Relaxed structures from a DFT study of a Ga vacancy near the interface of Al2O3 on In0.5Ga0.5As(110)

They can include metastable forms and reference structures, such as a clean host or a free molecule. Learned potentials proposed many of the starting structures, and made any amorphous part.

A periodic cell (Al60As54Ga29H4In24O90, charge +2, net moment 1 μB), relaxed in r2SCAN:
261
Lattice="11.849 0 0 0 12.4576 0 0.4713 -0.3127 30.4117" pbc="T T T"
As 7.343 8.233 0.149
As 1.581 4.021 0.161
As 1.608 8.122 0.227
As 7.825 4.112 0.408
As 1.553 12.296 0.355
Ga 3.053 6.043 0.481
Ga 9.084 1.876 0.61
Ga 8.889 6.436 0.64
Ga 8.906 10.037 0.683
As 7.709 12.266 0.78
Ga 2.66 1.959 0.863
Ga 2.689 10.193 0.857
H 8.487 12.281 2.081
In 0.167 4.038 2.37
In 6.082 4.055 2.442
In 0.22 8.134 2.444
In 6.028 8.112 2.425
In 0.111 12.254 2.537
As 4.396 2.021 2.603
As 4.395 6.066 2.574
As 10.388 6.12 2.567
As 4.371 10.155 2.636
As 10.379 10.154 2.643
As 10.436 1.942 2.651
In 5.799 12.305 2.658
As 1.633 3.993 4.589
As 7.587 3.975 4.608
Ga 3.072 6.018 4.646
Ga 8.966 6.049 4.621
As 1.685 8.096 4.632
As 7.56 8.109 4.582
Ga 8.923 10.175 4.643
Ga 3.014 1.924 4.688
Ga 8.936 1.882 4.653
Ga 3.017 10.177 4.709
As 1.672 12.275 4.662
As 7.534 12.271 4.659
In 5.993 3.937 6.703
In 11.885 3.939 6.672
As 4.382 6.009 6.735
As 10.28 6.019 6.72
In 5.981 8.079 6.68
In 11.885 8.088 6.665
As 10.288 10.181 6.702
In 11.895 12.256 6.716
As 4.365 1.883 6.77
As 10.275 1.868 6.75
As 4.39 10.171 6.759
In 5.971 12.26 6.758
Ga 2.969 1.849 8.833
Ga 8.915 1.836 8.842
As 1.592 3.917 8.793
As 7.538 3.906 8.833
Ga 2.978 5.978 8.768
Ga 8.917 5.971 8.799
As 1.615 8.063 8.761
As 7.561 8.061 8.78
Ga 2.984 10.135 8.794
Ga 8.919 10.142 8.756
As 1.618 12.225 8.816
As 7.554 12.22 8.837
As 4.33 5.957 10.831
In 5.937 8.02 10.842
In 11.858 8.016 10.827
As 10.287 10.125 10.806
As 4.303 1.811 10.936
In 5.922 3.868 10.916
In 11.889 3.859 10.918
As 10.265 5.938 10.888
As 4.343 10.103 10.853
In 5.899 12.211 10.876
In 11.884 12.209 10.905
As 10.254 1.812 10.957
Ga 8.804 10.17 12.752
Ga 2.982 5.904 12.89
Ga 8.849 5.956 12.928
As 1.551 7.981 12.932
As 7.503 8.043 12.938
Ga 2.948 10.026 12.884
Ga 8.839 1.823 13.019
As 1.681 3.795 12.986
As 7.483 3.893 13.045
As 1.622 12.114 13.002
As 7.457 12.226 12.973
Ga 3.08 1.704 13.117
In 11.659 8.073 14.92
As 9.985 10.115 14.871
As 4.314 5.843 14.963
As 10.256 5.892 14.961
In 5.871 7.907 15
As 4.231 9.945 14.973
In 11.773 12.057 15.011
As 10.412 1.799 15.058
In 12.012 3.932 15.106
As 4.545 1.559 15.233
In 5.954 3.746 15.198
In 6.191 11.673 15.249
Ga 2.578 6.33 16.643
As 8.317 10.371 16.667
Ga 2.604 9.895 16.811
Ga 2.861 1.944 17.016
As 1.608 12.215 17.019
As 7.953 3.693 17.141
Ga 9.022 5.983 17.087
As 7.428 8.018 17.142
As 0.99 8.099 17.154
As 1.565 4.173 17.305
Ga 9.948 2.032 17.436
O 3.591 6.755 18.219
H 3.462 9.543 18.182
O 10.622 10.092 18.336
O 11.047 3.042 18.528
H 7.3 3.683 18.506
O 10.448 0.711 18.916
O 3.426 1.566 18.898
O 10.013 5.675 18.872
O 5.064 4.226 19.09
Al 11.114 11.543 19.079
Al 11.454 4.672 19.222
Al 3.9 8.115 19.344
Al 2.165 0.252 19.355
Al 3.91 5.489 19.378
O 5.31 9.224 19.504
O 6.02 11.977 19.559
Al 7.111 8.698 19.655
Al 9.861 9.296 19.655
O 8.814 7.882 19.755
O 8.096 10.156 19.801
Al 4.101 2.845 19.941
O 0.831 11.413 19.875
Al 11.229 2.004 20.02
O 2.871 4.275 20.188
Al 9.026 6.259 20.239
Al 4.955 10.823 20.209
O 3.249 11.371 20.19
O 1.149 1.534 20.268
O 2.304 8.489 20.271
O 6.028 2.465 20.428
Al 6.319 4.188 20.368
O 0.725 5.805 20.377
O 4.608 6.78 20.392
O 7.392 5.591 20.478
Al 1.934 10.228 20.532
Al 6.348 0.782 20.629
O 11.298 8.64 20.724
O 10.945 3.746 20.79
O 10.229 10.944 20.802
Al 0.833 7.527 20.867
Al 8.48 11.297 21.025
O 8.073 0.586 21.088
O 6.814 8.141 21.407
Al 1.762 4.768 21.466
Al 5.962 6.546 21.539
O 10.664 1.284 21.643
O 3.634 2.292 21.623
Al 1.952 1.943 21.772
O 5.474 4.713 21.838
O 9.845 6.109 21.856
O 5.315 0.517 21.996
Al 11.269 10.071 22
O 5.123 10.354 21.978
Al 9.002 1.529 22.228
O 1.256 10.056 22.155
Al 10.19 4.37 22.256
O 1.231 3.362 22.48
O 8.755 3.266 22.603
Al 6.573 9.455 22.576
O 7.894 10.674 22.56
O 2.704 5.59 22.688
O 0.628 7.181 22.685
O 1.507 0.627 22.893
Al 4.913 2.07 22.938
Al 11.561 0.535 22.971
Al 10.686 7.308 22.986
O 5.241 6.755 23.127
Al 4.785 11.712 23.126
O 10.479 9.028 23.209
Al 4.414 5.167 23.305
O 11.123 11.383 23.329
O 11.18 4.524 23.691
Al 1.998 9.763 23.72
O 9.024 0.613 23.753
O 2.935 8.296 23.834
O 6.493 2.029 23.871
Al 2.024 6.735 23.904
O 4.353 3.534 23.989
O 4.142 0.835 24.096
Al 7.604 3.371 24.119
O 3.257 10.99 24.082
Al 0.581 3.176 24.232
O 6.171 8.871 24.176
Al 7.944 11.642 24.214
O 6.198 11.733 24.153
O 11.343 1.722 24.263
Al 2.404 0.698 24.443
Al 4.583 7.784 24.378
O 10.179 6.835 24.606
Al 10.744 10.179 24.627
O 6.931 4.826 24.659
O 2.135 2.376 24.906
O 3.673 6.136 24.891
O 0.736 9.802 24.923
O 8.91 10.403 25.017
Al 9.786 1.514 25.122
Al 11.281 5.461 25.239
Al 5.864 0.657 25.283
O 8.884 3.018 25.322
O 0.964 6.505 25.381
Al 3.753 2.941 25.534
O 12.144 3.955 25.815
O 7.593 0.348 25.893
Al 6.594 8.616 25.887
Al 3.35 11.107 25.913
O 2.124 -0.072 25.996
O 7.563 7.111 26.039
Al 9.313 7.129 26.136
O 4.86 8.285 26.113
O 4.974 1.879 26.334
Al 6.886 5.417 26.282
O 4.931 11.589 26.32
O 10.816 10.383 26.423
Al 3.837 5.729 26.627
O 3.035 4.11 26.71
O 10.245 5.743 26.738
O 10.163 1.486 26.812
O 2.56 9.809 26.803
Al 0.696 10.019 26.776
Al 9.013 10.171 26.819
O 7.151 9.908 26.948
Al 9.012 3.134 27.119
O 5.42 5.549 27.095
Al 1.228 6.897 27.141
Al 1.366 3.763 27.212
O 9.475 8.439 27.3
O 2.942 7.063 27.431
O 7.776 4.4 27.464
Al 3.775 8.662 27.494
Al 7.889 0.379 27.645
O 12.199 8.351 27.601
Al 1.796 0.426 27.747
Al 5.761 10.823 27.706
O 0.975 2.067 27.763
O 0.783 5.344 27.941
O 0.549 11.568 27.937
O 9.092 11.563 27.975
Al 4.947 1.301 28.097
O 8.037 2.041 28.147
Al 11.122 1.933 28.213
O 6.273 -0.035 28.318
O 3.38 0.649 28.337
O 10.422 3.575 28.277
Al 10.89 5.278 28.326
O 4.745 9.668 28.494
Al 10.701 8.31 28.622
Al 10.756 11.55 28.749
Al 6.977 3.379 28.798
O 5.444 2.675 28.997
O 10.534 6.655 29.351
O 10.717 0.785 29.475
O 10.595 9.879 29.478
H 4.575 5.769 29.734

A periodic cell (Al60As54Ga29H4In24O90, charge +2, net moment 1 μB), relaxed in r2SCAN:
261
Lattice="11.849 0 0 0 12.4576 0 0.4713 -0.3127 30.4117" pbc="T T T"
As 1.676 4.14 0.141
As 1.661 8.236 0.185
As 7.36 8.272 0.192
As 1.659 12.45 0.303
As 7.819 4.148 0.426
Ga 3.125 6.189 0.488
Ga 9.078 1.908 0.646
Ga 8.897 6.461 0.663
Ga 8.941 10.036 0.733
Ga 2.759 10.309 0.796
As 7.737 12.288 0.806
Ga 2.795 2.111 0.851
H 8.553 12.305 2.083
In 0.249 4.136 2.35
In 0.3 8.223 2.425
In 6.146 4.171 2.502
In 6.078 8.218 2.479
In 0.199 12.366 2.486
As 10.511 2.038 2.627
As 4.483 2.127 2.629
As 4.458 6.171 2.592
As 10.459 6.206 2.554
As 4.428 10.268 2.603
As 10.474 10.251 2.637
In 5.87 12.405 2.703
As 1.724 4.12 4.578
As 7.703 4.108 4.625
Ga 9.078 6.182 4.635
As 1.771 8.219 4.615
As 7.675 8.242 4.591
As 1.76 12.403 4.623
Ga 9.044 2.02 4.652
Ga 3.098 2.054 4.695
Ga 3.156 6.151 4.667
Ga 3.097 10.307 4.679
Ga 9.034 10.313 4.651
As 7.645 12.404 4.673
In 0.17 -0.043 6.698
As 10.408 2.022 6.737
In 0.171 4.091 6.684
In 6.114 4.091 6.718
As 4.504 6.156 6.739
As 10.413 6.164 6.73
In 0.161 8.235 6.673
In 6.099 8.229 6.686
As 4.507 10.317 6.709
As 10.424 10.33 6.701
In 6.084 -0.05 6.77
As 4.491 2.032 6.758
Ga 3.133 10.309 8.75
Ga 9.048 10.318 8.742
As 1.778 -0.058 8.78
As 7.704 -0.055 8.834
Ga 3.141 2.02 8.838
Ga 9.062 2.021 8.824
As 1.764 4.088 8.793
As 7.684 4.084 8.831
Ga 9.065 6.147 8.812
Ga 3.139 6.162 8.792
As 1.765 8.236 8.758
As 7.708 8.23 8.778
As 4.544 10.303 10.774
As 10.476 10.32 10.786
In 6.104 -0.061 10.906
In 0.204 -0.018 10.87
As 4.504 2.009 10.945
As 10.409 2.019 10.921
In 0.189 4.071 10.892
In 6.121 4.078 10.945
As 10.421 6.145 10.903
As 4.503 6.154 10.872
In 0.197 8.198 10.852
In 6.116 8.217 10.853
Ga 8.857 10.335 12.577
Ga 3.168 10.292 12.789
As 1.801 -0.12 12.939
Ga 3.134 6.151 12.923
As 1.761 8.252 12.94
As 7.689 -0.038 13.047
Ga 9.091 2.023 13.044
As 1.802 4.056 12.974
Ga 9.105 6.149 13.011
As 7.708 8.223 13.002
Ga 3.156 1.965 13.053
As 7.687 4.096 13.078
As 4.523 10.335 14.841
In 11.791 11.807 14.792
In 11.901 8.748 14.937
As 10.63 1.79 14.985
In 12.045 4.078 15.046
As 4.43 6.137 15.02
As 10.542 6.326 15.034
In 6.008 8.218 15.035
As 4.496 1.95 15.194
In 6.053 4.036 15.175
In 6.19 -0.136 15.252
Ga 2.595 6.483 16.661
As 9.087 10.066 16.714
Ga 3.032 10.385 16.767
As 1.545 -0.074 16.887
Ga 2.773 2.044 17.01
As 8.016 3.724 17
Ga 9.102 5.958 17.021
As 1.385 8.553 17.142
As 7.543 7.978 17.201
Ga 9.807 1.707 17.345
As 1.511 4.293 17.301
As 7.92 12.162 17.278
H 4.07 10.534 17.948
O 10.248 9.997 18.244
H 7.323 3.881 18.343
O 3.522 6.664 18.327
O 10.941 2.851 18.471
O 3.365 1.458 18.872
O 9.98 5.546 18.862
O 10.438 0.541 18.969
O 4.963 4.073 19.113
Al 11.383 4.484 19.151
Al 10.932 11.377 19.183
Al 2.081 0.135 19.259
Al 3.769 5.29 19.38
Al 3.829 7.851 19.59
Al 6.993 8.434 19.644
O 5.135 9.029 19.564
Al 9.684 9.101 19.739
O 8.002 9.861 19.697
O 0.734 11.175 19.695
O 8.726 7.649 19.857
Al 11.176 1.854 19.992
Al 3.995 2.687 19.974
O 6.233 11.601 20.017
O 2.752 4.091 20.218
O 3.153 11.269 20.211
O 1.09 1.342 20.274
Al 8.974 6.018 20.253
O 2.253 8.357 20.343
Al 4.825 10.629 20.3
O 5.904 2.294 20.378
Al 6.213 4.013 20.386
O 0.665 5.679 20.393
O 7.322 5.381 20.519
O 4.508 6.498 20.505
Al 1.834 10.103 20.511
O 11.251 8.552 20.623
O 10.041 10.758 20.712
Al 6.274 0.683 20.779
O 10.898 3.607 20.76
Al 8.039 11.202 20.76
Al 0.742 7.386 20.887
O 8.015 0.53 21.085
O 6.666 7.941 21.398
Al 1.644 4.603 21.5
Al 5.907 6.311 21.613
O 10.636 1.165 21.662
O 3.527 2.15 21.663
Al 1.843 1.77 21.804
O 5.418 4.494 21.911
O 9.79 5.934 21.872
Al 11.146 9.96 21.957
O 5.194 0.403 22.074
O 1.149 9.97 22.133
O 4.95 10.191 22.071
Al 8.979 1.403 22.227
Al 10.164 4.202 22.264
O 7.723 10.49 22.385
O 1.112 3.189 22.516
Al 6.417 9.258 22.548
O 8.706 3.134 22.608
O 2.595 5.442 22.711
O 0.528 7.071 22.689
O 1.386 0.488 22.963
Al 4.783 1.967 23.009
Al 10.59 7.148 23.01
Al 11.437 0.417 23.054
O 10.38 8.879 23.145
O 5.161 6.592 23.172
Al 4.714 11.593 23.234
Al 4.295 5.025 23.349
O 10.989 11.238 23.276
O 8.904 0.431 23.703
O 11.104 4.394 23.727
Al 1.928 9.66 23.702
O 2.853 8.176 23.809
O 6.411 1.949 23.885
Al 1.929 6.617 23.915
O 4.235 3.411 24.048
Al 7.918 11.383 23.957
Al 7.548 3.288 24.116
O 3.182 10.876 24.127
O 4.049 0.725 24.161
O 6.092 8.741 24.176
O 6.215 11.672 24.179
Al 0.434 2.996 24.309
O 11.143 1.562 24.354
Al 4.488 7.652 24.403
Al 2.307 0.569 24.496
O 6.88 4.748 24.65
O 10.092 6.722 24.63
Al 10.676 10.03 24.584
O 3.56 6.026 24.91
O 0.654 9.674 24.892
O 8.826 10.255 24.946
O 2.027 2.241 24.965
Al 9.467 1.271 25.228
Al 5.952 0.633 25.29
O 8.781 2.911 25.347
Al 11.2 5.34 25.274
O 0.871 6.402 25.388
Al 3.663 2.793 25.592
O 12.053 3.841 25.867
Al 6.518 8.515 25.896
O 2.02 -0.209 26.038
O 7.689 0.443 25.953
Al 3.299 11.023 25.967
O 7.489 7.018 26.065
O 4.783 8.184 26.123
Al 9.238 7.04 26.165
O 4.991 1.809 26.343
Al 6.816 5.315 26.283
O 4.906 11.487 26.301
O 10.74 10.328 26.357
Al 3.747 5.615 26.646
O 2.959 3.992 26.745
O 10.163 5.654 26.768
O 2.487 9.71 26.813
Al 0.621 9.952 26.758
Al 8.951 10.104 26.782
O 10.058 1.41 26.875
O 7.101 9.828 26.919
O 5.34 5.441 27.077
Al 1.15 6.824 27.141
Al 8.953 3.055 27.15
Al 1.29 3.673 27.262
O 9.418 8.379 27.292
O 2.867 6.966 27.436
O 7.702 4.316 27.481
Al 3.702 8.57 27.519
O 12.119 8.284 27.581
Al 7.894 0.34 27.725
Al 5.726 10.744 27.693
Al 1.731 0.322 27.816
O 0.917 1.977 27.82
O 0.711 5.277 27.953
O 0.47 11.461 27.96
O 9.05 11.467 27.983
Al 4.936 1.224 28.094
O 3.366 0.563 28.237
Al 11.058 1.855 28.235
O 6.254 -0.114 28.3
O 8.006 1.994 28.263
O 10.375 3.505 28.311
Al 10.825 5.209 28.355
O 4.698 9.598 28.481
Al 10.638 8.258 28.623
Al 10.699 11.483 28.789
Al 6.925 3.327 28.855
O 5.401 2.579 29.048
O 10.493 6.609 29.358
O 10.68 0.714 29.507
O 10.57 9.815 29.497
H 4.677 5.896 29.764

A periodic cell (Al60As54Ga29H4In24O90, charge +2, net moment 1 μB), relaxed in r2SCAN:
261
Lattice="11.849 0 0 0 12.4576 0 0.4713 -0.3127 30.4117" pbc="T T T"
As 1.601 4.083 0.146
As 1.584 8.189 0.19
As 7.331 8.268 0.16
As 1.577 12.376 0.33
As 7.81 4.166 0.446
Ga 3.043 6.142 0.485
Ga 9.056 1.925 0.645
Ga 8.878 6.482 0.667
Ga 8.898 10.055 0.71
Ga 2.683 10.249 0.845
As 7.701 12.297 0.793
Ga 2.687 2.038 0.869
H 8.498 12.308 2.082
In 0.168 4.078 2.352
In 0.232 8.175 2.435
In 6.015 8.152 2.437
In 6.073 4.107 2.477
In 0.111 12.3 2.508
As 4.406 2.058 2.617
As 4.39 6.102 2.576
As 10.4 6.158 2.571
As 4.362 10.193 2.629
As 10.393 10.188 2.646
As 10.441 1.98 2.659
In 5.795 12.339 2.671
As 1.642 4.023 4.575
As 7.608 4.005 4.619
Ga 3.074 6.058 4.647
Ga 8.977 6.088 4.626
As 1.696 8.126 4.62
As 7.576 8.14 4.574
Ga 8.932 10.212 4.644
As 1.677 12.304 4.638
Ga 8.943 1.919 4.662
Ga 3.01 1.959 4.682
Ga 3.018 10.215 4.704
As 7.547 12.3 4.664
In 11.899 8.109 6.648
In 6.004 3.956 6.699
In 11.896 3.957 6.651
As 4.399 6.02 6.73
As 10.305 6.033 6.722
In 5.99 8.1 6.661
As 10.309 10.194 6.7
In 11.908 12.272 6.693
As 4.382 1.896 6.758
As 10.3 1.878 6.754
As 4.404 10.187 6.752
In 5.98 12.278 6.756
As 1.643 8.077 8.745
Ga 8.944 10.154 8.746
Ga 2.988 1.859 8.803
Ga 8.941 1.852 8.835
As 1.618 3.922 8.774
As 7.574 3.914 8.822
Ga 2.994 5.992 8.751
Ga 8.935 5.994 8.784
As 7.585 8.074 8.758
Ga 3.005 10.154 8.78
As 1.641 12.233 8.8
As 7.585 12.231 8.837
As 4.373 5.948 10.808
In 5.962 8.021 10.803
In 11.889 8.026 10.801
As 10.309 10.126 10.808
As 4.338 1.804 10.912
In 5.953 3.865 10.881
In 11.896 3.874 10.87
As 10.294 5.949 10.874
As 4.379 10.105 10.851
In 5.941 12.209 10.869
In 11.91 12.205 10.883
As 10.284 1.807 10.965
Ga 8.86 10.098 12.777
As 1.679 3.842 12.947
Ga 3.049 5.908 12.86
Ga 8.909 5.931 12.917
As 1.623 7.963 12.89
As 7.546 8.004 12.899
Ga 2.986 10.029 12.869
Ga 3.019 1.762 13.009
Ga 8.9 1.841 13.036
As 7.523 3.884 13.023
As 1.648 12.111 12.995
As 7.543 12.203 12.998
As 10.135 9.987 14.842
In 11.776 7.953 14.88
In 5.759 12.015 14.88
As 10.295 5.825 14.97
As 4.356 5.897 14.962
In 5.981 7.921 14.98
As 4.276 9.914 14.997
In 11.826 12.022 15.024
As 10.453 1.755 15.085
In 12.055 3.882 15.092
As 4.414 1.799 15.173
In 6.027 3.839 15.176
As 8.392 10.062 16.527
Ga 2.622 6.329 16.652
Ga 2.636 9.893 16.837
As 1.663 12.214 17.022
Ga 2.82 1.966 17.061
Ga 9.079 5.818 17.104
As 1.024 8.092 17.149
As 7.97 3.571 17.159
As 7.513 7.813 17.155
As 1.573 4.185 17.311
Ga 10.004 1.983 17.468
O 3.614 6.723 18.238
H 3.497 9.516 18.189
O 10.587 10.101 18.276
H 7.299 3.647 18.513
O 11.11 2.999 18.555
O 10.451 0.687 18.941
O 3.44 1.53 18.918
O 10.02 5.595 18.887
O 5.04 4.189 19.121
Al 11.059 11.501 19.147
Al 11.48 4.634 19.257
Al 2.162 0.223 19.373
Al 3.885 5.451 19.406
Al 3.904 8.078 19.37
O 5.321 9.186 19.53
Al 7.129 8.589 19.623
Al 9.853 9.245 19.602
O 8.13 10.031 19.586
O 8.845 7.801 19.785
O 0.826 11.371 19.863
O 6.325 11.755 19.937
Al 4.066 2.815 19.987
Al 11.248 1.972 20.061
O 2.844 4.241 20.222
O 3.282 11.336 20.182
O 1.164 1.493 20.303
Al 9.033 6.178 20.263
O 2.317 8.465 20.282
Al 4.972 10.743 20.328
O 5.974 2.416 20.434
Al 6.297 4.139 20.393
O 0.725 5.778 20.398
O 4.593 6.737 20.418
O 7.39 5.524 20.488
Al 1.936 10.201 20.546
O 11.328 8.654 20.661
O 10.12 10.915 20.735
Al 6.362 0.787 20.783
O 10.947 3.716 20.816
Al 8.226 11.297 20.757
Al 0.831 7.51 20.879
O 8.104 0.638 21.08
O 6.805 8.071 21.38
Al 1.741 4.728 21.52
Al 5.947 6.487 21.557
O 10.701 1.267 21.681
O 3.595 2.26 21.666
Al 1.912 1.903 21.84
O 5.467 4.67 21.871
O 9.848 6.061 21.879
Al 11.217 10.068 21.947
O 5.258 0.481 22.059
O 5.056 10.286 22.077
Al 9.04 1.515 22.243
O 1.24 10.042 22.157
Al 10.197 4.329 22.297
O 7.814 10.603 22.37
O 1.19 3.326 22.537
O 8.751 3.246 22.623
Al 6.527 9.358 22.552
O 2.698 5.563 22.716
O 0.616 7.155 22.687
O 1.456 0.601 22.97
Al 4.853 2.049 23.003
Al 10.679 7.268 23.01
Al 11.507 0.516 23.07
O 5.229 6.741 23.137
O 10.46 8.991 23.156
Al 4.787 11.681 23.238
O 11.078 11.338 23.292
Al 4.406 5.147 23.355
O 8.975 0.534 23.71
O 11.155 4.493 23.748
Al 1.998 9.749 23.726
O 2.929 8.274 23.836
O 6.475 2.034 23.881
Al 2.014 6.716 23.924
O 4.313 3.512 24.028
Al 7.992 11.485 23.957
O 4.114 0.812 24.146
Al 7.593 3.383 24.135
O 3.259 10.962 24.135
O 6.19 8.848 24.18
O 6.287 11.766 24.178
Al 0.496 3.103 24.324
O 11.209 1.668 24.362
Al 4.573 7.765 24.4
Al 2.378 0.671 24.503
O 10.181 6.832 24.635
Al 10.748 10.128 24.589
O 6.887 4.832 24.663
O 3.675 6.121 24.914
O 0.725 9.767 24.911
O 8.891 10.356 24.948
O 2.099 2.345 24.96
Al 9.528 1.373 25.238
Al 6.009 0.716 25.3
Al 11.279 5.446 25.285
O 8.835 3.013 25.354
O 0.96 6.494 25.398
Al 3.731 2.908 25.579
O 12.129 3.943 25.88
Al 6.599 8.613 25.899
O 2.097 -0.109 26.043
O 7.748 0.54 25.955
Al 3.366 11.114 25.972
O 7.563 7.107 26.055
O 4.861 8.293 26.117
Al 9.313 7.135 26.166
O 5.025 1.889 26.337
Al 6.876 5.416 26.297
O 4.972 11.585 26.305
O 10.8 10.408 26.362
O 3.027 4.094 26.746
Al 3.825 5.713 26.657
O 10.236 5.748 26.771
O 2.552 9.806 26.823
Al 0.678 10.035 26.77
Al 9.018 10.195 26.786
O 10.119 1.514 26.882
O 7.17 9.924 26.927
O 5.414 5.559 27.114
Al 9.016 3.151 27.16
Al 1.222 6.916 27.158
Al 1.359 3.762 27.282
O 9.478 8.467 27.3
O 2.94 7.067 27.435
O 7.767 4.413 27.484
Al 3.776 8.665 27.51
O 12.177 8.37 27.59
Al 7.949 0.431 27.727
Al 5.79 10.834 27.7
Al 1.783 0.405 27.814
O 0.968 2.054 27.813
O 0.78 5.37 27.967
O 0.516 11.549 27.957
O 9.11 11.56 27.982
Al 4.972 1.308 28.096
O 6.308 -0.02 28.302
O 3.408 0.637 28.29
Al 11.111 1.944 28.257
O 8.058 2.086 28.256
O 10.432 3.597 28.325
Al 10.891 5.298 28.363
O 4.765 9.683 28.481
Al 10.694 8.331 28.637
Al 6.967 3.415 28.842
Al 10.749 11.56 28.807
O 5.44 2.683 29.01
O 10.525 6.683 29.37
O 10.707 0.793 29.518
O 10.591 9.888 29.509
H 4.584 5.839 29.752
